Cr2O (space group C222) by DFT-r2SCAN => largest atomic magnetic moment 2.57 Bohr magnetons, Js 0.00 T, energy gain of the FM state over the most stable alternative spin configuration -644 meV per magnetic atom